PET-OMat-S+D3(BJ) (machine-learned potential) run on Li2TiO3 [C2/c], (010) surface, 12.8 Å film finished: surface energy per unit area = 2.49 J m⁻²
PBEsol+D3 run on AgSn4Se5 (110) surface [#87], 13.0 Å slab (remark: doubtful: it includes the strain energy of another functional's geometry) finished: surface energy per unit area = 0.60 J m⁻²
r²SCAN+SOC run on ScTe4 [P4/mcc], (100) surface, 12.6 Å film (remark: doubtful: it includes the strain energy of another functional's geometry) finished: surface energy per unit area = 0.16 J m⁻²
MACE-MPA-0 (machine-learned potential) run on tetragonal yttrium niobate (001) surface [#88], 8.2 Å slab finished: surface energy per unit area = 0.73 J m⁻²
vdW-DF3-opt2 run on Na2HgF4 (001) surface [#12], 5.1 Å slab (remark: doubtful: it includes the strain energy of another functional's geometry) finished: surface energy per unit area = 0.32 J m⁻²
DFT-PBEsol run on ZrCuSiP (100) surface [#129], 5.3 Å slab finished: surface energy per unit area = 2.10 J m⁻²
DFT-PBEsol run on Ta5Mo2 (100) surface [#139], 4.8 Å slab finished: surface energy per unit area = 3.19 J m⁻²
HISS run on LaTi2Ga4 [I4/mmm], (100) surface, 6.8 Å film (remark: doubtful: it includes the strain energy of another functional's geometry) finished: surface energy per unit area = 1.50 J m⁻²
DFT-HSE06 run on ordered HgSn0.5Si0.5As2 (100) surface [#82], 15.0 Å slab (remark: doubtful: it includes the strain energy of another functional's geometry) finished: surface energy per unit area = 0.55 J m⁻²
DFT-PBEsol run on HfNbAg (100) surface [#129], 8.5 Å slab finished: surface energy per unit area = 2.13 J m⁻²
r²SCAN-L run on Heusler ScPd2Sn (110) surface [#225], 11.5 Å slab (remark: doubtful: it includes the strain energy of another functional's geometry) finished: surface energy per unit area = 1.10 J m⁻²
DFT-r2SCAN run on BaZnTiSe4 (100) surface [#125], 16.3 Å slab finished: surface energy per unit area = 0.23 J m⁻²
optB88-vdW run on BaSrZn2Sn2 [P-3m1], (11-20) surface, 6.9 Å film (remark: doubtful: it includes the strain energy of another functional's geometry) finished: surface energy per unit area = 0.81 J m⁻²
HSEsol run on Y3GaSe2 (010) surface [#71], 8.6 Å slab (remark: doubtful: it includes the strain energy of another functional's geometry) finished: surface energy per unit area = 0.82 J m⁻²
DFT-r2SCAN run on Nb2FeGa3 [P63/mmc], (10-10) surface, 8.7 Å film (remark: doubtful: it includes the strain energy of another functional's geometry) finished: surface energy per unit area = 1.74 J m⁻²
DFT-r2SCAN run on CsRbAuP (010) surface [#40], 19.0 Å slab finished: surface energy per unit area = 0.48 J m⁻²
PET-OMAD-S (machine-learned potential) run on Ba2SrGa [P4/mmm], (110) surface, 5.8 Å film finished: surface energy per unit area = 0.31 J m⁻²
DFT-PBEsol run on lithium peroxide (001) surface [#62], 12.3 Å slab finished: surface energy per unit area = 0.96 J m⁻²
DFT-r2SCAN run on orthorhombic beryllium silicon nitride (100) surface [#33], 12.4 Å slab finished: surface energy per unit area = 2.60 J m⁻²
DFT-HSE06 run on InGa4P5 [R3m], (11-20) surface, 3.9 Å film finished: surface energy per unit area = 0.60 J m⁻²
vdW-DF-C09 run on ordered Mg0.8Cd0.2Te (11-20) surface [#160], 4.6 Å slab (remark: doubtful: it includes the strain energy of another functional's geometry) finished: surface energy per unit area = 0.43 J m⁻²
DFT-r2SCAN run on BaMo3Se3 (10-10) surface [#176], 7.7 Å slab finished: surface energy per unit area = 0.39 J m⁻²
r²SCAN+D4 run on ordered Cs0.5Rb0.5LaO2 (11-20) surface [#187], 3.7 Å slab finished: surface energy per unit area = 0.61 J m⁻²
DFT-HSE06 run on Ba3Ni2O6 (101) surface [#139], 7.6 Å slab (remark: doubtful: it includes the strain energy of another functional's geometry) finished: surface energy per unit area = 0.46 J m⁻²